DFT results

- C on O's site near the interface of amorphous SiO2 on β-Ga2O3(-201), at a depth of 3.2 Å inside the β-Ga2O3, measured from interface 1: HSE06 (remark: one site in one model; a metastable level; includes a wider rearrangement of the stack; this method missed its lab check) Fermi-level position of the +3/+2 charge-state crossover above the β-Ga2O3 VBM 1.86 eV, Fermi-level position of the +2/+1 charge-state crossover above the β-Ga2O3 VBM 3.36 eV